Simulation summary

CaPt₂TiZn [#119]; r2SCAN; formation energy from the elements -0.8 eV per atom
CaIn2GaSn [Cmcm]; r2SCAN; formation energy from the elements -0.3 eV per atom
GeLa₂Ni₉ [#65]; r2SCAN; formation energy from the elements -0.3 eV per atom
Ac₂BaMnS₅ [#140]; r²SCAN+rVV10; formation energy from the elements -2.3 eV per atom
Y(HCO₂)₃ [#160]; r2SCAN; formation energy from the elements -1.5 eV per atom
Ba₂CuIn₇ [#115]; r2SCAN; formation energy from the elements -0.4 eV per atom
Ag; r2SCAN; formation energy from the elements 0.0 eV per atom
Mn5Co [C2/m]; r2SCAN; formation energy from the elements -0.1 eV per atom
Ra₂ScCmO₆ [#225]; r2SCAN; formation energy from the elements -3.0 eV per atom
C₁₀H₁₀AgClN₄O₄S [#18]; r²SCAN+rVV10; formation energy from the elements 0.0 eV per atom
BaIr₂Si₂ [#70]; r2SCAN; formation energy from the elements -0.9 eV per atom
Al₂B₂EuO₇ [#155]; r2SCAN; formation energy from the elements -3.0 eV per atom